DFT results

α-cristobalite SiO2(101) with 2.4 OSiMe3 and 2.4 OH per nm², etch step (*O)Si(CH3)3 + FNO(g) → (*O)SiF(CH3)2 + CH3(NO)(g) (FNO replacing CH3), 1.63 nm² cell; r2SCAN+rVV10 (remark: this method missed its lab check on barriers; a lower path may exist); energy barrier from the adsorbed state 1.18 eV; energy of the transition state relative to the isolated reactants 1.05 eV; overall barrier including desorption (largest rise from any state to a later one) 1.18 eV
gaseous Ag(PH3), name: (phosphine)silver; binary-encounter-Bethe (BEB) theory on Hartree-Fock orbitals with an ωB97M-V threshold (remark: not checked against measurements; Hartree-Fock's electronic state may differ from DFT's); electron-impact ionisation rate coefficient for Maxwellian electrons at kT = 2 eV 2.4e-15 m³/s; electron-impact ionisation rate coefficient for Maxwellian electrons at kT = 3 eV 8.4e-15 m³/s; electron-impact ionisation rate coefficient for Maxwellian electrons at kT = 5 eV 2.9e-14 m³/s; electron-impact ionisation rate coefficient for Maxwellian electrons at kT = 10 eV 9.6e-14 m³/s
the reaction Ti(NH2)I3* → Ti(NH)I3* + H* on N/Ti-terminated TiN(100); optB88-vdW//rev-vdW-DF2 (remark: this method puts whole depositions too far uphill); reaction energy relative to isolated adsorbed species, without coadsorbate interactions 0.63 eV
gaseous CuCl(thf), name: chloro(tetrahydrofuran)copper; ωB97X-D3(BJ); ZPE correction 3.292 eV
NbH3 adsorbate on NbSi2(10-12), Si-terminated; rev-vdW-DF2 (remark: this method missed its lab check; the surface itself rearranges); formation energy relative to Nb(s) and H2(g) -0.69 eV
reaction of SiF3-NHSiH3 (Si3N4 cluster model) with two HF in water to break the Si–N bond, 1 M pre-complexed etchant, +3 explicit H2O, associative route; LC-ωPBE-D3(BJ)/SMD//B3LYP-D4 (remark: this method missed its lab check); Gibbs free energy of association of the separated reactants into the reactant complex at 25 °C 27.2 kJ/mol; ΔG_TS1 referenced to the separate reactants (Si–F bond making and H transfer, T = 25 °C) 32.2 kJ/mol; Gibbs free energy at 25 °C of adduct intermediate Int1 referenced to the infinitely separated reactants 8.7 kJ/mol; G_rel of intermediate 2 (adduct, 25 °C, reference: reactants at infinite separation) -18.2 kJ/mol; free energy of the third transition state (Si–F bond forming, hydrogen transfer) with respect to the isolated reactants at 25 °C -4.8 kJ/mol; Gibbs free energy of the third intermediate (adduct) relative to the separated reactants at 25 °C -62.3 kJ/mol
gaseous IrF2(NH2), name: amidodifluoroiridium; r2SCAN-D4//ωB97X-D3(BJ) (remark: not checked against measurements); ionization energy without geometry relaxation 8.77 eV; adiabatic IP 8.66 eV; VEA 0.82 eV; EA_adiab 1.85 eV; vertical detachment energy (VDE) of the anion 2.38 eV
clean Ru(0001) surface, surface Ru atom (bonded to 9 Ru, and to Si of the adsorbate; 0.1 Å above the adsorbate-free surface's top heavy atom; one of 2 alike) beside the adsorbed product of the step SiMe3* → SiMe2* + Me* (earlier: SiMe3(NMe2) dissociates at its bond to NMe2), adsorption density 0.99 nm⁻²; r2SCAN ΔSCF on r2SCAN+rVV10 geometries (remark: its lab check passed, but had no case like this; the product may have lower forms); EB(Ru 3d5/2) (EF = 0, calibrated to one experimental line) 279.55 eV; ΔBE(Ru 3d5/2) vs. the substrate peak -0.44 eV; initial-state Ru 3d5/2 chemical shift referenced to the substrate signal -0.41 eV; final-state relaxation term in BE(Ru 3d5/2) − BE(substrate Ru 3d5/2) -0.03 eV
HfO2 (Pca21), vacancy of O, on the O site with 4 Hf neighbours at a mean 2.18 Å, net spin 1 μB at charge -1 and 0 μB at charge -2; r2SCAN (remark: such values missed their lab check); emission FWHM at 0 K for hole capture in charge state -2 0.44 eV
molybdenum thermal ALD on the Mo(110) surface by alternating MoCl5 and Si2H6 pulses, doses: 10 Pa for 2 s then 100 Pa for 10 s, with 5 s purges; a mean-field microkinetic model on rev-vdW-DF2 (worse than guessing on published processes) (remark: this model missed its lab check; some by-products' volatility is assumed; no growth of Mo; that may be false, as this functional puts deposition too far uphill); net growth per cycle (GPC) of Mo at 100 °C 0.00 atoms/nm²; net growth per cycle (GPC) of Mo at 200 °C 0.00 atoms/nm²; net growth per cycle (GPC) of Mo at 300 °C 0.011 atoms/nm²
aqueous cleavage of the Sb-O bond of Sb(OH)2-OSb(OH)2 (a cluster model of the native oxide of a III-V compound of Sb) by acid hydrolysis with H3O⁺, microsolvated by 3 extra waters, 1 mol/L etchant, associative route, not the most favorable path found; ωB97M-V/C-PCM//B3LYP-D4 (remark: this method missed its lab check; rough, as a constrained structure stands in for a saddle; probably too high, as the hydronium must stay beside the bond); largest free energy barrier at 25 °C measured from the reactants or any preceding minimum 41.6 kJ/mol
the reaction 3 Al(CH3CH(CH2)CH3)3(g) + 1/2 [Cu(iPr-amd)]2(g) → CuAl2(s) + Al(CH3CH(CH2)CH3)2(iPr-amd)(g) + 7 CH3C(CH2)CH3(g) + 7/2 H2(g), iPr-amd: N,N'-diisopropylacetamidinate; r2SCAN+rVV10//rev-vdW-DF2 (remark: this method missed its lab check, putting depositions too far uphill); reaction energy from total electronic energies 2.73 eV; ΔrG at 200 °C, pi = 1 bar for every gas -3.84 eV; ΔrG at 300 °C, pi = 1 bar for every gas -5.00 eV; ΔrG at 400 °C, pi = 1 bar for every gas -6.17 eV
gas-phase electron-impact dissociative ionization e + InI3 → InI2⁺ + I + 2e; B2GP-PLYP-D3(BJ)//ωB97X-D3(BJ) (remark: not checked against measurements); thermodynamic threshold energy at 0 K 9.90 eV
a-InGaZnO4 cooled at a rate of 270 × 10¹² K/s, Ga atom (bonded to 4 O at 1.82 to 1.91 Å), non-defective cell, melt-quench realization 1; r2SCAN (remark: such values missed their lab check; a learned potential made the glass); quadrupole interaction constant C_Q of the ⁷¹Ga nucleus 18.4 MHz; quadrupolar asymmetry parameter ηQ 0.43
amorphous indium gallium zinc oxide with an atomic ratio of In:Ga:Zn = 1:3:2, Zn atom (with a share of the trapped electrons; neighbours O at 1.93, 2.00 and 2.07 Å; nearest metal Ga at 2.33 Å; 2.52 Å from the defect) at interstitial H (charge -1; as a hydroxyl; nearest metals Ga at 2.5 Å, Zn at 2.5 Å, Ga at 2.6 Å, In at 3.0 Å and Zn at 3.4 Å); HSE06 ΔSCF on r2SCAN geometries (remark: not checked against measurements; a learned potential made the glass; metals trap two of the electrons, and in HSE06 such forms are almost never as stable as charge +1; without the cell's charged background, about 0.2 eV higher per unit of positive charge); Zn 2p core-level binding energy shift relative to the Zn average in the defect-free film -0.48 eV
Ba-doped polar orthorhombic ZrO2 (Pca2₁) with Ba on 3.12% of cation sites and charge-compensating vacancies on 1.56% of O sites, zero external stress, one Zr31BaO63 SQS supercell, one domain, index 1 for the long axis and 3 for the polar axis, pointing along P relative to fluorite; LDA (remark: not checked against measurements); C44 84 GPa; C55 86 GPa; C66 116 GPa
first intermediate in the aqueous cleavage of the Si-O bond of Si(NH2)3-OSiH3 (a cluster model of silicon oxynitride) by H3PO4, 3 further explicit waters, etchant at 1 mol/L, associative path; at this point: adduct; ωB97M-V/SMD//B3LYP-D4; bond order (Wiberg) of the Si–O linkage to the departing fragment 0.68; central Si atomic charge (IAO) 1.77 e; net atomic charge of the leaving O from IAO population analysis -1.02 e
amorphous Si3N4 with 4.3 NH2 and 4.3 NH per nm², HfCl4 adsorbed on a full inhibitor layer of butanal (bound by butanal → C4H8O*; 0.9 per nm²), 1.16 nm² cell, gas at 10 Pa; transition-state theory on optB88-vdW//r2SCAN+rVV10 (remark: not checked against measurements; one patch of a glass that a learned potential made; the slab has a lower form; with estimated vibrations); log10 θ_mol,eq (fractional, non-reactive) at 250 °C 0.0
bare GaAs(110), surface Ga atom (bonded to 3 As, and to C of the adsorbate; 0.1 Å below the adsorbate-free surface's top heavy atom) beside reacted ZnEt2 (split into C2H5Zn (on As) and C2H5 (on Ga)), coverage 0.74 per nm²; r2SCAN ΔSCF on r2SCAN+rVV10 geometries (remark: its lab check passed, but had no case like this; other products may be lower); ΔBE(Ga 2p3/2) vs. the substrate peak -0.36 eV; initial-state Ga 2p3/2 chemical shift referenced to the substrate signal -0.63 eV; final-state relaxation term in BE(Ga 2p3/2) − BE(substrate Ga 2p3/2) 0.27 eV
gaseous CoFCl, name: chlorofluorocobalt; binary-encounter-Bethe (BEB) theory on Hartree-Fock orbitals with an ωB97M-V threshold (remark: not checked against measurements; Hartree-Fock's electronic state may differ from DFT's); electron-impact ionisation rate coefficient for Maxwellian electrons at kT = 2 eV 1.3e-16 m³/s; electron-impact ionisation rate coefficient for Maxwellian electrons at kT = 3 eV 1.2e-15 m³/s; electron-impact ionisation rate coefficient for Maxwellian electrons at kT = 5 eV 8.4e-15 m³/s; electron-impact ionisation rate coefficient for Maxwellian electrons at kT = 10 eV 4.6e-14 m³/s
one Sb atom on free-standing graphene with a six-atom hole (one ring) whose 6 rim atoms each carry one F; rev-vdW-DF2 on r2SCAN+rVV10 geometries (remark: not checked against measurements; a trap on the path costs more to leave; the highest hop lies on one face, not in the crossing; assumes that the spin changes freely); penetration barrier through the sheet from the landing site 1.30 eV
amorphous TiO2 with 4.1 OH per nm², reaction MoCl5 → MoCl4* + Cl* at a full inhibitor layer of aniline (bound by aniline + OH* → C6H6N* + H2O; 2.7 per nm²), 1.46 nm² cell; rev-vdW-DF2//r2SCAN+rVV10 (remark: not checked against measurements; its electronic state is in doubt; one patch of a glass that a learned potential made); reaction barrier from the adsorbed state 0.38 eV; reaction energy to the adsorbed products, relative to the separated reactants -1.50 eV
bare Cu(111), (cyclopentadienyl)tris(dimethylamido)hafnium adsorbed on a full inhibitor layer of acetic acid (bound by AcOH → C2H3O2* + ½ H2; 6.7 per nm²), 1.48 nm² cell; r2SCAN+rVV10 (remark: not checked against measurements); adsorption energy of the intact molecule, negative when bound -0.56 eV
the reaction NH* → H* + N* on Si-terminated IrSi(011) (axes b < a < c); harmonic transition-state theory on r2SCAN+rVV10//rev-vdW-DF2 (remark: the same calculation in rev-vdW-DF2 missed its lab check on barriers); log10 kf(200 °C) in s⁻¹ -2.6; log10 kf(300 °C) in s⁻¹ 0.2; log10 kf(400 °C) in s⁻¹ 2.1; base-10 logarithm of the per-site reverse rate constant in s⁻¹ at 300 °C and unit coverages 6.0
Si vacancy with added 3 H near the interface of SiO2 on the polar faces of 4H-SiC, 3.2 Å from the SiO2/4H-SiC(0001) Si-face interface (interface 1), on the 4H-SiC side; r2SCAN (remark: one site in one model; the same calculation in HSE06 missed its lab check); 0/-1 CTL referenced to the 4H-SiC VBM 1.04 eV
reaction 3/2 MoSi2(s) + MoO2Cl2(g) → 1/2 Mo5Si3(s) + SiO2(s) + 1/2 SiCl4(g); optB88-vdW//rev-vdW-DF2 (remark: this method missed its lab check, putting depositions too far uphill); reaction energy from total electronic energies -4.54 eV; ΔrG at 200 °C, pi = 1 bar for every gas -3.86 eV; ΔrG at 300 °C, pi = 1 bar for every gas -3.73 eV; ΔrG at 400 °C, pi = 1 bar for every gas -3.61 eV
gaseous MoHCl, name: chlorohydridomolybdenum; ωB97X-D3(BJ); harmonic wave number ν̃ of vibration 1 of 3 in order of increasing energy 390 cm-1; harmonic wave number ν̃ of vibration 2 of 3 in order of increasing energy 426 cm-1; harmonic wave number ν̃ of vibration 3 of 3 in order of increasing energy 1874 cm-1
gas-phase reaction RuH2(CO)4 + NH3 → RuH(NH2)(CO)4 + H2; ωB97M-V//PBE0-D3(BJ) in PySCF (remark: not checked against measurements); ΔH(298 K) of reaction 100.7 kJ/mol
CH3CH(C)CH3 adsorbed on Al/Ni-terminated NiAl(110); RPBE//rev-vdW-DF2 (remark: the same calculation in rev-vdW-DF2 missed its lab check); formation energy (reference species: CH4(g), H2(g)) 4.40 eV
thermal-mode ALD of NiSi2, step 1 Ni(CO)4, step 2 SiH3Cl, on the Si-terminated NiSi2(111) growth surface, doses: 10 Pa for 2 s then 100 Pa for 10 s, with 5 s purges; a mean-field microkinetic model on RPBE//rev-vdW-DF2 (worse than guessing on published processes) (remark: this model missed its lab check; growth from the precursor alone may be false; the model has no sink for the precursor's carbon, so any that stays limits growth; some by-products' volatility is assumed; saturation is unsure, as dense layers rebuild the surface; no growth of NiSi2; that may be false, as this functional puts deposition too far uphill); net growth per cycle (GPC) of Ni at 100 °C 0.00 atoms/nm²; net growth per cycle (GPC) of Si at 100 °C 0.00 atoms/nm²; net growth per cycle (GPC) of Ni at 200 °C 0.00 atoms/nm²; net growth per cycle (GPC) of Si at 200 °C 0.00 atoms/nm²; net growth per cycle (GPC) of Ni at 300 °C 0.00 atoms/nm²; net growth per cycle (GPC) of Si at 300 °C 0.00 atoms/nm²
amorphous In-Ga-Zn oxide (In:Ga:Zn = 2:1:1), In atom (bonded to 5 O; to 6 O without the defect; 2.34 Å from the defect) at an O vacancy holding one H (charge +1; as H on metal; the missing O was bonded to 2 In and 2 Zn; nearest metals Zn at 1.8 Å, Zn at 2.0 Å, In at 2.3 Å, In at 2.6 Å and Ga at 3.4 Å); LAK on r2SCAN geometries (remark: such values missed their lab check, which had only other elements; a learned potential made the glass); ¹¹⁵In NQCC (C_Q) 316 MHz
orthorhombic germanium selenide, Ti at the Ge position (TiGe); r2SCAN+rVV10; d_min(Ti–Se), q = +2 2.38 Å; Δr(Ti) from the lattice site, q = +2 0.73 Å; d_min(Ti–Se), q = +1 2.54 Å; Δr(Ti) from the lattice site, q = +1 0.49 Å; d_min(Ti–Se), q = 0 2.62 Å; Δr(Ti) from the lattice site, q = 0 0.63 Å